{"compound": "Nb2N (niobium subnitride)", "space_group": "#141", "method": "DFT (LDA)", "volume per atom [Å^3/atom]": 12.8}